First-principles data

[r²SCAN+rVV10] F-covered W(100) at a coverage of 10.0 F atoms/nm², starting from the clean surface, 0.80 nm² supercell (remark: r2SCAN+rVV10's magnetism here may be an artefact): mean Bader charge (added F bonded to 1 W) = -0.61 e, mean F-W bond length (added F bonded to 1 W) = 1.850 Å
[r²SCAN+rVV10] Ge(111) surface with each top-layer Ge bonded to one Cl, after 1.6 O/nm² are adsorbed, 1.25 nm² supercell (remark: a rebuilt layer, which a real surface needn't reach): mean Bader charge (added O bonded to 2 Ge, with at least one of those over 0.6 Å above it) = -1.30 e, mean O-Ge bond length (added O bonded to 2 Ge, with at least one of those over 0.6 Å above it) = 1.789 Å